Computed values

crystal & case & method & remark & result \\
\hline
Si$_{2}$H$_{6}$(ads) on Si-precovered Ru(10-15) with an Si areal density of 5.9 × 10^14 cm⁻² & surface cell area 1.35 nm² & rev-vdW-DF2 & an adsorbate has partly split; an adsorbed state may be short-lived; it may split as it lands & shortest bond from adsorbate Si to surface Ru 2.41 Å; shortest bond from adsorbate H to surface Ru 1.70 Å; longest Si-H bond length within the adsorbate 1.80 Å; Si-Si bond length within the adsorbate 2.85 Å \\
SiH3SiH2 adsorbed on Ru/Si-terminated CsCl-type RuSi(110) precovered with 2.1 tmm per nm² & 0.97 nm² cell, tmm: trimethylenemethane & rev-vdW-DF2 & a bond is so stretched that an adsorbate may be little more than its pieces & shortest bond from adsorbate Si to surface Ru 2.39 Å; shortest bond from adsorbate H to surface Ru 1.70 Å; longest Si-H bond length within the adsorbate 1.78 Å \\